| Formula | Case | Theory | Remark | Adsorption energy penalty vs. the clean surface (positive = weaker binding) [eV] |
|---|---|---|---|---|
| C<sub>6</sub>H<sub>6</sub> on Rh(111) with 7.9 preadsorbed CO per nm² | slab cell with a surface area of 1.01 nm² | rev-vdW-DF2 | this method missed its lab check on clean surfaces; an adsorbed state may be short-lived | 0.59 |
| HCOOH on Cp-precovered Ru(0001) (1.9 Cp/nm²) | slab cell with a surface area of 1.59 nm² | optB88-vdW//rev-vdW-DF2 | the same calculation in rev-vdW-DF2 missed its lab check on clean surfaces; the clean surface's cell may differ in width | 0.07 |
| atomic H adsorbed on Mo(110) precovered with 2.9 (CH3)3CN per nm² | 1.75 nm² cell | r2SCAN+rVV10//rev-vdW-DF2 | the same calculation in rev-vdW-DF2 missed its lab check on clean surfaces; the clean surface's cell may differ in width | -0.07 |
| O2 adsorbed on Ir(111) precovered with 1.2 (MeCp) per nm² | 1.61 nm² cell | RPBE//rev-vdW-DF2 | the same calculation in rev-vdW-DF2 missed its lab check on clean surfaces; the clean surface's cell may differ in width | -0.06 |
| C<sub>6</sub>H<sub>6</sub>/C54-TiSi<sub>2</sub>(111) (Si-terminated, Si precoverage 17.6 nm⁻²) | slab cell with a surface area of 1.82 nm² | optB88-vdW//rev-vdW-DF2 | the same calculation in rev-vdW-DF2 missed its lab check on clean surfaces; the layer is metastable; the clean surface's cell may differ in width | 0.01 |
| atomic Cu adsorbed on Al-terminated θ-CuAl2(001) precovered with 10.9 Al per nm² | slab cell with a surface area of 1.46 nm² | RPBE//rev-vdW-DF2 | the same calculation in rev-vdW-DF2 missed its lab check on clean surfaces; the surface itself rearranges | -0.84 |
| SiH<sub>3</sub>SiH<sub>2</sub>SiH<sub>2</sub> adsorbed on the CH<sub>2</sub>CHCH<sub>2</sub>-precovered Si-terminated CoSi<sub>2</sub>(111) surface (6.3 CH<sub>2</sub>CHCH<sub>2</sub>/nm²) | slab cell with a surface area of 1.12 nm² | optB88-vdW//rev-vdW-DF2 | the same calculation in rev-vdW-DF2 missed its lab check on clean surfaces; the surface itself rearranges; the layer rearranges into a higher form than its reference, and a lower one may exist; an adsorbed state may be short-lived; a pose with a barely broken bond is lower; the search may have missed a lower arrangement of the layer | 1.74 |
| MoO<sub>2</sub>Cl<sub>2</sub> adsorbed on the Cl-precovered (8.1 nm⁻²), Si-terminated (112) surface of tetragonal MoSi<sub>2</sub> | slab cell with a surface area of 1.24 nm² | rev-vdW-DF2 | this method missed its lab check on clean surfaces; the surface itself rearranges; the layer rearranges into a higher form than its reference, and a lower one may exist; it may split as it lands; an adsorbed state may be short-lived; the layer has a lower arrangement that the search missed; may include a further rebuilding of the surface | 1.91 |
| SiH3 adsorbed on Ni/Si-terminated NiSi(111) precovered with 1.9 (Cp) per nm² | 1.54 nm² cell | RPBE//rev-vdW-DF2 | the same calculation in rev-vdW-DF2 missed its lab check on clean surfaces; the clean surface's cell may differ in width | -0.02 |